Mn$_{5}$V$_{3}$ (Cmmm, No. 65) / r²SCAN (remark: doubtful) / reflectance at 589 nm 50.19 % / refractive index at 589 nm 3.665 / extinction coefficient at 589 nm 2.769 / refractive index at 193 nm 0.870 / extinction coefficient at 193 nm 1.997